Simulation summary

| Formula | Case | Functional | Remark | Lower bound on log₁₀(r_W,ox/r_SiO$_{2}$) for oxidized W at 150 °C | Lower bound on log₁₀(r_W,ox/r_SiO$_{2}$) for oxidized W at 250 °C | Lower bound on log₁₀(r_W,ox/r_SiO$_{2}$) for oxidized W at 350 °C | Upper bound of the log10 uptake-rate ratio of oxidised W to SiO$_{2}$ at 150 °C | Upper bound of the log10 uptake-rate ratio of oxidised W to SiO$_{2}$ at 250 °C | Upper bound of the log10 uptake-rate ratio of oxidised W to SiO$_{2}$ at 350 °C |
|---|---|---|---|---|---|---|---|---|---|
| W native oxide (a-WO$_{3}$ model, OH coverage 4.1 nm⁻²) versus a-SiO$_{2}$ (OH coverage 4.1 nm⁻²) | initial uptake of (1-ethyl-1,4-cyclohexadiene)(ethylbenzene)ruthenium with no inhibitor, precursor at 10 Pa | transition-state theory on r²SCAN+rVV10 (no better than guessing on published processes) | this method missed its lab check on sticking probabilities; first steps on ideal surfaces, not a film's selectivity; one patch of a glass that a learned potential made; the limits are for a further step that takes 1 s or no time; the reference surface relaxed to a lower form; the slab has a lower form; this approach missed its lab check on selectivity; uptake on SiO2 is rough; uptake on oxidised W is rough | -4.1 | -4.7 | -4.1 | 3.3 | 5.5 | 6.0 |